{"compound": "KBi2NbSe6", "space_group": "C2/m", "method": "DFT-r2SCAN", "remark": "doubtful: it includes the strain energy of another functional's geometry", "ΔEf [eV atom⁻¹]": -0.6}
{"compound": "PbCoRhTi", "space_group": "#216", "method": "WC", "remark": "not the ground state", "net magnetization [Bohr magnetons per atom]": 0.4}
{"compound": "K2PbMo2O8", "space_group": "R-3m", "method": "revTPSS", "remark": "doubtful: it includes the strain energy of another functional's geometry", "ΔEf [eV atom⁻¹]": -1.9}
{"compound": "RhNaBr6", "space_group": "#148", "method": "SevenNet-l3i5 (machine-learned potential)", "B0 [GPa]": 12}
{"compound": "Cd3V", "space_group": "#221", "method": "DFT-PBEsol", "remark": "not the ground state", "MCA energy (positive for easy-axis anisotropy) [meV per atom]": 0.000, "magnetocrystalline anisotropy energy density (positive for an easy axis) [MJ/m³]": 0.000}
{"compound": "V2Pt3", "space_group": "Immm", "system": "at 6 GPa", "method": "PET-OMAD-S (machine-learned potential)", "atomic volume [Å³ per atom]": 14}
{"compound": "AuPTe", "space_group": "#8", "system": "uniaxial strain ∥ [010]: +2.4%, transverse dimensions constant", "method": "WC", "remark": "doubtful: the k-mesh, or the interpolation on it, may be too coarse", "density of states within about 0.2 eV of the Fermi energy [states/eV per atom]": 0.308}
{"compound": "MnIrO4", "space_group": "Pmc21", "method": "DFT (LDA)", "remark": "doubtful: it includes the strain energy of another functional's geometry", "ΔEf [eV atom⁻¹]": -1.3}
{"compound": "Ga3In2As2Sb3", "space_group": "#160", "system": "using the In2Ga3P2Sb3 cell parameters", "method": "DFT-HSE06", "theoretical band-gap energy [eV]": 0.0}
{"compound": "Ba2SrWO6", "space_group": "C2/m", "system": "+2.25% biaxial strain in the (010) plane", "method": "DFT-PBEsol", "atomic volume [Å³ per atom]": 16}
{"compound": "CuAs2O6", "space_group": "#2", "method": "LC-ωPBE", "theoretical band-gap energy [eV]": 9.5}
{"compound": "Ga2Te3", "space_group": "Imm2", "method": "DFT-PBEsol", "lattice parameter a [Å]": 4.142, "b lattice parameter [Å]": 12.43, "cell length c [Å]": 5.943, "ρ_calc [g/cm^3]": 5.666, "average nearest-neighbor distance [Å]": 2.599, "experimental value": "Ga2Te3 (sphalerite, F-43m): density 5.75 g/cm³"}
{"compound": "LiScSn2O6", "space_group": "R3", "method": "N12-SX", "remark": "doubtful", "hole effective mass (harmonic mean over directions) [m₀]": 4.449}
{"compound": "FeCo2Pd", "space_group": "P4/mmm", "method": "vdW-DF-cx", "net magnetization [Bohr magnetons per atom]": 1.6}
{"compound": "TaCoSn", "space_group": "P-62m", "method": "DFT-PBEsol", "theoretical band-gap energy [eV]": 0.0}
{"compound": "ZnIr2Ti2", "space_group": "#127", "method": "DFT-r2SCAN", "density of states within about 0.2 eV of the Fermi energy [states/eV per atom]": 0.664}
{"compound": "Al6CuIr3", "space_group": "#156", "method": "optB88-vdW", "theoretical band-gap energy [eV]": 0.0}
{"compound": "YAgS2", "space_group": "#38", "method": "DFT-r2SCAN", "atomic volume [Å³ per atom]": 23}
{"compound": "MnFe2Pb3", "space_group": "Cmmm", "method": "PBEsol+DMFT", "maximum long-time d-shell magnetic moment in the paramagnetic phase [μ_B]": 3.373, "largest instantaneous d-shell magnetic moment [μ_B]": 3.554}
{"compound": "PbIn2HgI3Cl", "space_group": "#1", "system": "ordering with P1 symmetry, 40% of pairs unlike", "method": "DFT-HSE06", "remark": "doubtful: it includes the strain energy of another functional's geometry", "relative energy vs. the Cm ordering with 42% heteroatomic pairs [meV per atom]": 1.692}
{"compound": "CsO4Cl", "space_group": "#137", "method": "DFT (LDA)", "theoretical band-gap energy [eV]": 5.5}
{"compound": "Ni2TiLaGe2", "space_group": "#164", "method": "PET-OMat-S (machine-learned potential)", "B0 [GPa]": 105}
{"compound": "Zr2Si", "space_group": "I4/mmm", "method": "r2SCAN+D3(BJ)", "theoretical band-gap energy [eV]": 0.0, "experimental value": "Zr2Si (tetragonal, I4/mcm): band gap 0 eV (metallic, no gap)"}
{"compound": "Ni4YB", "space_group": "#191", "system": "+1% biaxial strain parallel to (0001)", "method": "SevenNet-l3i5 (machine-learned potential)", "E(ε) − E(0) [meV per atom]": 1.998, "average in-plane stress (tensile positive) [GPa]": 2.531}